With optB88-vdW, we obtain for TaWS4 [P-6m2] (1 GPa) a theoretical energy band gap of 0.0 eV.